DFT results

harmonic transition-state theory on rev-vdW-DF2 gives the elementary step cyclo[CH2CH2CHCHCH2CHCHCH]* → cyclo[CH2CH2CHCHCHCHCHCH]* + H* on η2-phase CuAl(001) with mixed Al/Cu termination (lattice setting b < c < a) (remark: this method missed its lab check on barriers) a log10(kf/s⁻¹) at 200 °C of 5.4, a log10(kf/s⁻¹) at 300 °C of 6.8, a log10(kf/s⁻¹) at 400 °C of 7.9 and a log10 of the site-normalized backward rate constant in s⁻¹ at unit coverages, 300 °C of 4.6. harmonic transition-state theory on rev-vdW-DF2 gives the elementary step SiH3N(CH3)2* → SiH2N(CH3)2* + H* on the Si termination of tetragonal MoSi2(112) at 6.5 nm⁻² Br precoverage (surface cell area 1.24 nm²) (remark: this method missed its lab check on clean surfaces' barriers; the surface itself rearranges; the layer rearranges into a higher form than its reference, and a lower one may exist; the layer has a lower arrangement that the search missed; may be too fast, as any rise to the separated fragments isn't counted) a log10(kf/s⁻¹) at 200 °C of 3.6, a log10(kf/s⁻¹) at 300 °C of 5.4 and a log10(kf/s⁻¹) at 400 °C of 6.7. harmonic transition-state theory on RPBE//rev-vdW-DF2 gives the step with initial state cyclo[CCCHCH(O)CH]* and final state CHCCCHCHO* on Ir (100) a log10(kf/s⁻¹) at 200 °C of 4.4, a log10(kf/s⁻¹) at 300 °C of 6.1, a log10(kf/s⁻¹) at 400 °C of 7.2 and a log10(k_rev/s⁻¹) at 300 °C of 0.7. harmonic transition-state theory on RPBE//rev-vdW-DF2 predicts that the reaction Mo(C6H6)2* → Mo(C6H6)* + C6H6* on Mo/N-terminated β-Mo2N(001) (remark: an adsorbed state has a lower form, perhaps behind a barrier; the path may rise further; a lower path, on which other bonds change too, may exist; only an estimate, as no saddle converged; the reactant is unbound in this method, so this means little) has a log10(kf/s⁻¹) at 200 °C of 0.1, a log10(kf/s⁻¹) at 300 °C of 2.3 and a log10(kf/s⁻¹) at 400 °C of 3.9. harmonic transition-state theory on r2SCAN+rVV10//rev-vdW-DF2 predicts that the reaction PtF6* → PtF5* + F* on Si-terminated PtSi(011) (axes b < a < c) precovered with 5.1 F per nm² (surface cell area 1.58 nm²) (remark: the same calculation in rev-vdW-DF2 missed its lab check on clean surfaces' barriers; the surface itself rearranges; an adsorbed state may be short-lived; the barrier may be too high, as the path starts above the reactants' lowest state; the layer rearranges into a higher form than its reference, and a lower one may exist; a lower path, on which other bonds change too, may exist; may be too fast, as any rise to the separated fragments isn't counted; further bonds break past the saddle) has a log10(kf/s⁻¹) at 200 °C of 6.8, a log10(kf/s⁻¹) at 300 °C of 7.9 and a log10(kf/s⁻¹) at 400 °C of 8.7. harmonic transition-state theory on RPBE//rev-vdW-DF2 gives the reaction MoH2Cp2* + O* → MoH2(cyclo[CCHCHCHCH])(Cp)* + OH* on Mo(111) (remark: an adsorbate's ring lies on the surface, and has nearly left its metal; further bonds break past the saddle) a lg(kf/s⁻¹) at 200 °C, site-normalised, unit coverages of 1.3, a lg(kf/s⁻¹) at 300 °C, site-normalised, unit coverages of 3.3, a lg(kf/s⁻¹) at 400 °C, site-normalised, unit coverages of 4.7 and a log10 of the site-normalized backward rate constant in s⁻¹ at unit coverages, 300 °C of 2.9. harmonic transition-state theory on rev-vdW-DF2 gives the reaction Ni(dmap)2* → Ni(CH3N(CH3)CH2C(CH3)O)(dmap)* + H* on Ni/Si-terminated NiSi(111) precovered with 7.8 Ni per nm² (1.54 nm² cell, dmap: 1-dimethylamino-2-propoxide) (remark: this method missed its lab check on clean surfaces' barriers; the barrier may be too high, as the path starts above the reactants' lowest state; may be too fast, as any rise to the separated fragments isn't counted) a log10(kf/s⁻¹) at 200 °C of 1.6, a log10(kf/s⁻¹) at 300 °C of 3.6, a log10(kf/s⁻¹) at 400 °C of 5.1 and a log10 of the reactive uptake coefficient per gas-surface collision at T = 300 °C of 0.0. harmonic transition-state theory on RPBE//rev-vdW-DF2 predicts that Ta(NH3)I* → Ta(NH2)(HI)* on the N-terminated ε-TaN(10-11) surface (remark: the path's real top is probably higher; only an estimate, as no saddle converged) has a log10(kf/s⁻¹) at 200 °C of -3.8, a log10(kf/s⁻¹) at 300 °C of -0.9, a log10(kf/s⁻¹) at 400 °C of 1.1 and a log10(k_rev/s⁻¹) at 300 °C of 10.9. harmonic transition-state theory on optB88-vdW//rev-vdW-DF2 predicts that the reaction Hf(NH2)CpCl* → HfCpCl* + NH2* on Hf/N-terminated HfN(100) (remark: the same calculation in rev-vdW-DF2 missed its lab check on barriers) has a log10(kf/s⁻¹) at 200 °C of 2.5, a log10(kf/s⁻¹) at 300 °C of 4.3, a log10(kf/s⁻¹) at 400 °C of 5.5 and a log10 of the site-normalized backward rate constant in s⁻¹ at unit coverages, 300 °C of 9.5. harmonic transition-state theory on rev-vdW-DF2 gives I elimination from adsorbed SiH2I2 to adsorbed SiH2I on Si-terminated IrSi(011) (lattice axes b < a < c) carrying 8.9 Cl/nm² (surface cell area 1.57 nm²) (remark: this method missed its lab check on clean surfaces' barriers; it may split as it lands; DFT didn't follow the whole path) a log10(kf/s⁻¹) at 200 °C of 5.1, a log10(kf/s⁻¹) at 300 °C of 6.2 and a log10(kf/s⁻¹) at 400 °C of 7.0. harmonic transition-state theory on r2SCAN+rVV10//rev-vdW-DF2 predicts that CoCl2(ads) → CoCl(ads) + Cl(ads) on Si-terminated CoSi2(111), CH3-precovered at 5.4 nm⁻² (surface cell area 1.12 nm²) (remark: the same calculation in rev-vdW-DF2 missed its lab check on clean surfaces' barriers; the surface itself rearranges; the layer rearranges into a lower form than its reference; the saddle has no imaginary mode on a rigid slab) has a log10(kf/s⁻¹) at 200 °C of 6.6, a log10(kf/s⁻¹) at 300 °C of 7.6, a log10(kf/s⁻¹) at 400 °C of 8.4 and a log10 of the site-normalized backward rate constant in s⁻¹ at unit coverages, 300 °C of 5.7. harmonic transition-state theory on RPBE//rev-vdW-DF2 predicts that RuCl4(ads) → RuCl3(ads) + Cl(ads) on Ru(0001) at a NH precoverage of 7.9 nm⁻² (surface cell area 1.02 nm²) (remark: no saddle, and the path may rise further; may be too fast, as any rise to the separated fragments isn't counted) has a log10(kf/s⁻¹) at 200 °C of 10.9, a log10(kf/s⁻¹) at 300 °C of 11.3, a log10(kf/s⁻¹) at 400 °C of 11.6 and a log10(reaction probability per collision from the gas) at 300 °C, site blocking by the layer ignored of 0.0.